First-principles data

Q: What does r2SCAN molecular dynamics give for one impact of a neutral 6.8 eV Xe atom on bare (111) face of Pt (impact at 30° to the surface normal on a slab at 0 K, incoming line at perpendicular distances of 1.75 and 1.50 Å from two uppermost Pt atoms) (remark: not checked against measurements; one trajectory, not a mean)?
A: The number of the slab's bonds left broken is 0.00.

Q: What does r2SCAN molecular dynamics give for one impact of a neutral 8 eV He atom on bare (100) face of W (incident along the normal, on a line that passes 1.63 Å from W at the top and 1.06 Å from W 1.5 Å below the top, slab at 0 K) (remark: not checked against measurements; one trajectory, not a mean)?
A: The number of the slab's bonds left broken is 0.00.

Task: estimate the r2SCAN molecular dynamics result for one impact of a neutral 50 eV Ar atom on clean Si(100)-p(2×2) with buckled dimers (incident at 75° from the normal, on a line that passes 1.56 Å from Si at the top and 1.55 Å from Si 0.7 Å below the top, slab at 0 K) (remark: not checked against measurements; one trajectory, not a mean).
Answer: number of the slab's bonds left broken (between the atoms that remain, after relaxing) 0.00

Q: What does r2SCAN molecular dynamics give for one impact of a neutral 25 eV Ne atom on monoclinic-phase HfO2(-111) without adsorbates (incident along the normal, aimed at a point 0.1 Å from the highest Hf atom, on a line that passes 1.69 Å from O at the top and 0.10 Å from Hf 0.9 Å below the top, slab at 0 K) (remark: not checked against measurements; one trajectory, not a mean)?
A: The number of the slab's bonds left broken is 0.00.